Simulation summary

We ran r²SCAN on Ba5Sr3 (Cmmm) and found that its mean atomic volume is 63.4 Å^3/atom.